Simulation summary

| Formula | Symmetry | Case | Functional | Remark | Result |
|---|---|---|---|---|---|
| ReSTe | P-6m2 | - | PBEsol | - | D(E) averaged from about 0.2 eV below to about 0.2 eV above E_F 0.849 states/eV per atom |
| Pt | Fm-3m | - | r2SCAN | - | D(E) averaged from about 0.2 eV below to about 0.2 eV above E_F 1.704 states/eV per atom; average electron speed at the Fermi level 4.526 10⁵ m/s |
| In4O4SSe | Pmmm | -1% isotropic strain within the (001) plane | PBE | doubtful | D(E) averaged from about 0.2 eV below to about 0.2 eV above E_F 0.024 states/eV per atom |
| ordered Ta0.5Nb0.5P | Pmm2 | - | LDA | doubtful | D(E) averaged from about 0.2 eV below to about 0.2 eV above E_F 0.113 states/eV per atom |
| Mo6GaAs | Pm-3 | +2% isotropic strain within the (001) plane | PBE | doubtful | D(E) averaged from about 0.2 eV below to about 0.2 eV above E_F 0.496 states/eV per atom |
| MoAg | Cmmm | - | PBEsol | - | D(E) averaged from about 0.2 eV below to about 0.2 eV above E_F 0.671 states/eV per atom; average electron speed at the Fermi level 5.652 10⁵ m/s |
| TaWMoS6 | - | freestanding sheet, -1.2% equibiaxial in-plane strain | PBEsol | - | D(E) averaged from about 0.2 eV below to about 0.2 eV above E_F 0.406 states/eV per atom; strain energy 4.709 meV/atom; mean in-plane 2D stress (positive = tensile) -2.091 N/m |
| Hf2SnC MAX phase | P6_3/mmc | - | PBE | - | D(E) averaged from about 0.2 eV below to about 0.2 eV above E_F 0.375 states/eV per atom |
| Hf2AuCuSi4 | P-4m2 | - | r2SCAN | - | D(E) averaged from about 0.2 eV below to about 0.2 eV above E_F 0.382 states/eV per atom |
| CSi7 | R3 | - | PBEsol | - | D(E) averaged from about 0.2 eV below to about 0.2 eV above E_F 0.144 states/eV per atom |
| MnS2 | Pnnm | uniaxial ε_[100] = +1.5%, ε_⊥ = 0 | AM05 | doubtful | D(E) averaged from about 0.2 eV below to about 0.2 eV above E_F 0.282 states/eV per atom |
| TaNbMn2Ru4 | R-3m | - | PBEsol | - | D(E) averaged from about 0.2 eV below to about 0.2 eV above E_F 0.754 states/eV per atom; spin polarisation in the vicinity of the Fermi level 71.01 %; highest spin magnetic moment among all atomic sites 3.467 μB |
| B2 NiAl | Pm-3m | - | LDA (VWN) | - | D(E) averaged from about 0.2 eV below to about 0.2 eV above E_F 0.406 states/eV per atom |
| Fe4CoPd | Pm | on the lattice of Fe4CoNi | LDA | - | D(E) averaged from about 0.2 eV below to about 0.2 eV above E_F 0.979 states/eV per atom; spin polarisation in the vicinity of the Fermi level -6.56 %; highest spin magnetic moment among all atomic sites 2.528 μB |
| ScSbSe2Te2 | P-6m2 | - | LDA+SOC | - | D(E) averaged from about 0.2 eV below to about 0.2 eV above E_F 0.621 states/eV per atom |
| 1T-PtSe2 | P-3m1 | +1.5% isotropic strain within the (0001) plane | optB88-vdW | - | D(E) averaged from about 0.2 eV below to about 0.2 eV above E_F 0.215 states/eV per atom; strain energy 4.935 meV/atom; half-trace of the in-plane stress tensor (compression negative) 2.335 GPa |
| LiPbN | P42/mmc | - | r2SCAN+rVV10 | - | D(E) averaged from about 0.2 eV below to about 0.2 eV above E_F 0.217 states/eV per atom |
| LaYV2O6 | P4/mmm | - | PBEsol+U | not the ground state | D(E) averaged from about 0.2 eV below to about 0.2 eV above E_F 0.629 states/eV per atom |
| PtNiSi2 | Pmn2_1 | uniaxially strained by +0.75% along [010] | PBE | - | D(E) averaged from about 0.2 eV below to about 0.2 eV above E_F 0.271 states/eV per atom |
| Bi2CdO4 | I4/mmm | P = 4 GPa | PBEsol | - | D(E) averaged from about 0.2 eV below to about 0.2 eV above E_F 0.068 states/eV per atom |
| ordered Ta0.5Nb0.5N | P3m1 | - | LDA | - | D(E) averaged from about 0.2 eV below to about 0.2 eV above E_F 0.246 states/eV per atom; average electron speed at the Fermi level 3.474 10⁵ m/s |
| HfZrCrN3 | Imm2 | P = 2 GPa | PBE | doubtful | D(E) averaged from about 0.2 eV below to about 0.2 eV above E_F 0.423 states/eV per atom |
| SnSi2 | P-3m1 | fixed GeSi2 cell | PBEsol | - | D(E) averaged from about 0.2 eV below to about 0.2 eV above E_F 0.252 states/eV per atom |
| MnCoGeSi | P2_1 | +1% isotropic strain within the (001) plane | PBEsol | - | D(E) averaged from about 0.2 eV below to about 0.2 eV above E_F 0.846 states/eV per atom; spin polarisation in the vicinity of the Fermi level -23.41 %; highest spin magnetic moment among all atomic sites 1.408 μB; strain energy 1.888 meV/atom; half-trace of the in-plane stress tensor (compression negative) 3.204 GPa |